Computed values

Na2Cu2MoO6 (sodium copper molybdenum oxide) (space group C2) | r2SCAN+rVV10 (remark: doubtful) | conduction-band effective mass 4.44 m₀
ordered Ge0.75Si0.25 (space group R3m), -2.25% equibiaxial strain in (0001), other strain components zero | Tersoff (force field) (remark: without LO-TO splitting) | highest optical phonon frequency at Γ 456 cm-1
ordered PbZr0.5Ti0.5O3 (space group I4/m), under biaxial strain of +3% in the (001) plane | DFT-LDA (remark: doubtful: the result may have an error that comes from the set-up or the analysis) | conduction-band effective mass 0.77 m₀
PbCdS2 (lead cadmium sulfide) (space group P3m1) | PBE+U | calculated band gap 1.3 eV
Fe6CoPt (space group P4/mmm), +1.6% biaxial strain in the (100) plane | PET-OMat-S (machine-learned potential) | E_strain 5.893 meV/atom | mean in-plane normal stress in the tension-positive convention 4.629 GPa
KB2C6 (space group Amm2) | PET-OMat-S (machine-learned potential) | mean atomic volume 14 A^3/atom
Sn2HfTiO6 (space group Amm2) | LAK | formation energy -2.7 eV per atom
NiCaSi2O6 (space group C2/c), +2% axial strain along [001] at fixed cross-section | MACE-MPA-0 (machine-learned potential) | E_strain 3.029 meV/atom | uniaxial stress (+ tensile, − compressive) 4.195 GPa
ZrTa4C5 (space group C2/m) | DFT (PBE) | DOS within ~0.2 eV of EF 0.281 states/eV per atom
nitratine (sodium nitrate) (space group R-3c), +1.5% equibiaxial strain in (0001), other strain components zero | DFT (PBE) | E_strain 0.787 meV/atom | mean in-plane normal stress in the tension-positive convention 1.033 GPa
Cs2CdPbCl6 (cesium cadmium lead chloride) (space group Fm-3m) | PET-MAD-S 1.6 (machine-learned potential) (remark: without LO-TO splitting) | highest optical phonon frequency at Γ 284 cm-1
PbSrPI (space group Pmm2) | PET-MAD-S 1.6+D3(BJ) (machine-learned potential) | mean atomic volume 44 A^3/atom